Simulation summary

- LaZnInSe3 in P21/m: r2SCAN+rVV10 V/N 27.0 Å3/atom
- Ta3SI7 in P3m1, No. 156: r2SCAN+rVV10 energy above the hull (EAH) 0.0 meV per atom, crystal binding energy relative to isolated atoms 4.14 eV atom⁻¹, volumetric mass density 7.24 g/cm^3, SOC-corrected formation energy -0.641 eV atom⁻¹
- La2ZnGe3 in Pmm2: r²SCAN 5d-projected electron count per La site in the occupied bands 2.3, occupied La 5d band centre relative to E_F -2.16 eV, 4f-projected electron count per La site in the occupied bands 0.1, occupied La 4f band centre relative to E_F -1.79 eV, 3d-projected electron count per Zn site in the occupied bands 9.9, occupied Zn 3d band centre relative to E_F -7.85 eV
- C8H8Cd2N16 in P2_1/c, No. 14: r2SCAN+rVV10 effective mass m_n* for electrons 19° away from the a axis 17 m_e